Computed values

According to rev-vdW-DF2, the formation of MoO(NH)* and OH* from MoO(NH)(OH)* on the Mo/N-terminated (001) facet of β-phase Mo2N (remark: this method missed its lab check; the program warned about an electronic state) has a transition-state energy relative to the adsorbed reactant of 0.54 eV.

At the r2SCAN+rVV10//rev-vdW-DF2 level, CH3C(C)C* dissociation to CH2C(C)C* + H* at the (111) surface of nickel (remark: the same calculation in rev-vdW-DF2 missed its lab check) shows a transition-state energy relative to the adsorbed reactant of 1.41 eV.

According to r2SCAN+rVV10//rev-vdW-DF2, the breakup of the adsorbed acetylacetonate complex Co(CH3C(O)CHC(CH2)O)(acac) into the adsorbates Co(acac) and CH3C(O)CHC(CH2)O on cobalt/silicon-terminated CoSi(100) (acac: acetylacetonate) (remark: the same calculation in rev-vdW-DF2 missed its lab check; the energy of spin polarization is rev-vdW-DF2's; DFT didn't follow the whole path; the slab's lower magnetic state isn't used) has a transition-state energy relative to the adsorbed reactant of 1.28 eV.

At the rev-vdW-DF2 level, splitting off of C from adsorbed CHCHCHC, leaving adsorbed CHCHCH, on Si-terminated tetragonal MoSi2(112) (remark: this method missed its lab check) shows a transition-state energy relative to the adsorbed reactant of 1.88 eV.

At the RPBE//rev-vdW-DF2 level, the loss of H from cyclo[CH2CH2CHCHCH](a) to yield CpH(a) + H(a) on Mo3Si (Si-terminated (110) surface) shows a transition-state energy relative to the adsorbed reactant of 1.06 eV.

According to optB88-vdW//rev-vdW-DF2, the reaction cyclo[CH2CH2CH2CH2CH2CH]* → cyclo[CH2CH2CH2CH2CHCH]* + H* on Si-terminated TiSi(210) (axes b < c < a) (remark: the same calculation in rev-vdW-DF2 missed its lab check) has a transition-state energy relative to the adsorbed reactant of 0.82 eV.

According to optB88-vdW//rev-vdW-DF2, CH2OH* dissociation to HCHO* + H* at the (0001) surface of ruthenium (remark: the same calculation in rev-vdW-DF2 missed its lab check) has a transition-state energy relative to the adsorbed reactant of 0.75 eV.

According to RPBE//rev-vdW-DF2, SiCl2* → SiCl* + Cl* on the Si-terminated tetragonal WSi2(112) surface has a transition-state energy relative to the adsorbed reactant of 0.32 eV and an E_TS − E(gas-phase reactant) of -1.15 eV.

At the RPBE//rev-vdW-DF2 level, CH3N(CH2)NH2* dissociation to CH3N(CH)NH2* + H* at the (0001) surface of cobalt shows a transition-state energy relative to the adsorbed reactant of 0.61 eV.

At the optB88-vdW//rev-vdW-DF2 level, MoO(OH)* dissociation to MoO2* + H* at the (321) surface of molybdenum (remark: the same calculation in rev-vdW-DF2 missed its lab check) shows a transition-state energy relative to the adsorbed reactant of 0.44 eV.

According to RPBE//rev-vdW-DF2, the reaction AlI* → Al* + I* on Al-terminated γ-TiAl(110) (remark: may include the slab's own magnetism; the top lies below the separated reactants or products) has a transition-state energy relative to the adsorbed reactant of 0.83 eV and an E_TS − E(gas-phase reactant) of -1.28 eV.

According to rev-vdW-DF2, the surface reaction SiH2Cl* → SiHCl* + H* on the Si-terminated IrSi(011) surface (axes b < a < c) (remark: this method missed its lab check) has a transition-state energy relative to the adsorbed reactant of 0.25 eV.

At the r2SCAN+rVV10//rev-vdW-DF2 level, the elementary step CCHCHCCHC* → CHCCHCHC* + C* on the Si termination of C49-TiSi2(021) in the a < c < b cell setting (remark: the same calculation in rev-vdW-DF2 missed its lab check) shows a transition-state energy relative to the adsorbed reactant of 1.66 eV.

At the optB88-vdW//rev-vdW-DF2 level, AlFI3(ads) → AlFI2(ads) + I(ads) on RhAl(110) with mixed Al/Rh termination (remark: the same calculation in rev-vdW-DF2 missed its lab check; an adsorbate has partly split; the barrier may be too low, as DFT didn't follow the whole path) shows a transition-state energy relative to the adsorbed reactant of 0.14 eV.

According to RPBE//rev-vdW-DF2, the reaction SiH* → H* + Si* on Ru/Si-terminated CsCl-type RuSi(110) has a transition-state energy relative to the adsorbed reactant of 0.51 eV.

According to optB88-vdW//rev-vdW-DF2, bond scission in CHNH2* to give NH2* and CH* on NiSi(010) with a mixed Ni–Si termination (axis convention b < a < c) (remark: the same calculation in rev-vdW-DF2 missed its lab check) has a transition-state energy relative to the adsorbed reactant of 0.94 eV.